We ran CCSD(T)//ωB97X-D3(BJ) on WSF₄ → WSF₃ + F (gas phase) (remark: not checked against measurements) and found that its 0 K bond dissociation energy is 5.40 eV.
When CHF₂CH₂ → CHF₂CH + H (gas phase) (parent molecule: 2,2-difluoroethyl radical) is calculated with r2SCAN-D4//ωB97X-D3(BJ) (remark: not checked against measurements), the 0 K bond dissociation energy is 4.60 eV.
We ran r2SCAN-D4//ωB97X-D3(BJ) on the gas-phase dissociation SnMe3Br → SnMe2Br + CH3 (remark: not checked against measurements) and found that its 0 K bond dissociation energy is 2.62 eV.
We ran ωB97M-V//ωB97X-D3(BJ) on the splitting of TaCl(g) into atomic tantalum and atomic chlorine (remark: not checked against measurements; a ground state's spin is unsure; an atom's spin-orbit lowering may be too small) and found that its 0 K bond dissociation energy is 4.28 eV.